First-principles data

According to HSE06 hybrid DFT, a Si vacancy near the interface of SiO2 on Si(001) under 1.5% biaxial tension (2.1 Å from interface 1 into the Si, bonded to 4 Si atoms) (remark: one site in one model; shallow levels aren't counted; the defect moves or rebonds away from this site; includes a wider rearrangement of the stack) has a stable charge with the Fermi level at the VBM of Si of 2 e and a stable charge with the Fermi level at the CBM of Si of 0.00 e.